crystal  space group  case  theory  result
triclinic HfFe8Se15  P1, no. 1  -  DFT-r2SCAN  B0 42 GPa
monoclinic Al2Ag2SeS3  C2, no. 5  -  r2SCANh  average volume per atom 22.0 Å³ per atom
orthorhombic AuLa(101) slab  Cmcm, no. 63  -  DFT-r2SCAN  electron work function 2.88 eV
orthorhombic AlGd3O6  Cmc2_1, no. 36  fluorine interstitial  DFT-r2SCAN  ΔV_rel(F_i) 5.2 Å³; Δμ_tot of the cell upon incorporation of a single F atom -1 μB
monoclinic ordered In0.25Ga0.75N  Cm, no. 8  vanadium substituting for gallium  the study of a defect (r2SCAN, against HSE06's band edges)  mid-gap defect formation energy in the most favourable chemical-potential limit 0.23 eV; ΔHf of the defect at EF = E_VBM + Eg/2 on its energetically preferred site, in its most favorable growth limit 0.23 eV
trigonal AlCo2Si2  P-3m1, no. 164  neutral cobalt vacancy  DFT-r2SCAN  change in net spin moment caused by a single vacancy 0.00 μB
orthorhombic Y2CaO4(001) slab  Pnma, no. 62  -  the study of adsorption in HSE06+D4 (starting from r2SCAN's structures)  HSE06+D4 adsorption energy of fluorine 0.561 eV
MgHg7Zn8S16  P1  -  r2SCANh  calculated energy gap 1.65 eV
trigonal Ta2Zn4O9  P-3c1, no. 165  -  a calculation of effective masses (r2SCAN on HSE06's structure, without spin-orbit coupling)  electron effective mass in the lightest direction 0.46 m_0; effective electron mass mn* in the direction of largest mass 0.85 m_0; m*_DOS,e 0.55 m_0; splitting between the lowest and next conduction bands at the conduction band minimum 0.51 eV; closest approach in energy of the next band to the lowest conduction band in the vicinity of the CBM 0.24 eV; magnitude of the exchange splitting of the conduction band edge 0.00 eV
trigonal Al2SrSi2(20-21) slab  P-3m1, no. 164  -  DFT-r2SCAN  electron work function 3.09 eV
orthorhombic InZnAsTe  Pmn2_1, no. 31  -  G0W0 with spin-orbit coupling  calculated energy gap 1.15 eV
orthorhombic AlPt3Fe2(021) slab  Cmmm, no. 65  -  DFT-r2SCAN  electron work function 4.29 eV